{"formula": "H2Sn", "sg": "I4/mmm", "xc": "DFT (PBEsol)", "volume [Å³ per atom]": 12.1}
{"formula": "AlAsGaP", "sg": "Pmc21", "xc": "DFT (PBEsol)", "hole mass (harmonic mean over directions) [m_e]": 0.266}
{"formula": "NaAgO", "sg": "F-43m", "case": "+2% biaxial strain in the (001) plane", "xc": "DFT (PBE)", "energy relative to the unstrained cell [meV/atom]": 4.704, "mean in-plane stress, positive in tension [GPa]": 2.456}
{"formula": "CoGe4Pt3", "sg": "Pm", "xc": "SevenNet-l3i5 (machine-learned potential)", "formation energy [eV per atom]": -0.41}
{"formula": "CsCaHfNbO6", "sg": "F-43m", "xc": "HSE06 hybrid DFT", "calculated smallest direct gap [eV]": 3.837}
{"formula": "galena (PbS)", "sg": "Fm-3m", "case": "+2.25% biaxial strain in the (001) plane", "xc": "DFT (PBE)", "lowest optical phonon at the zone centre (negative if imaginary) [cm⁻¹]": -61.38}
{"formula": "O10Ta3V", "sg": "Pm", "xc": "DFT (PBEsol)", "shortest distance from Ta to its first shell of neighbours [Å]": 1.861, "longest distance from Ta to its first shell of neighbours [Å]": 2.237}
{"formula": "zinc blende GeSi", "sg": "F-43m", "lab value": "Si0.5Ge0.5 (alloy, amorphous): optical gap 1.43 eV (film, hydrogenated a-Si,Ge:H, about 50 at.% Ge, magnetron sputtered, Tauc plot)", "xc": "PBE0@PBE", "calculated band gap [eV]": 1.69}
{"formula": "CPbSSi", "case": "ultrathin sheet", "xc": "DFT-LDA", "calculated smallest direct gap [eV]": 0.548}
{"formula": "AuS2Sb", "sg": "P4mm", "case": "+2.4% axial strain in the [110] direction", "xc": "PBE+D3(BJ)", "calculated band gap [eV]": 0.00}
{"formula": "BN2Sc", "sg": "R3m", "xc": "HSEsol+SOC", "calculated band gap [eV]": 3.58}
{"formula": "Sb", "case": "ultrathin sheet, in-plane εxx = εyy = -1%", "xc": "MACE-MPA-0 (machine-learned potential)", "energy relative to the unstrained cell [meV/atom]": 1.819, "mean in-plane stress, positive in tension [N/m]": -0.557}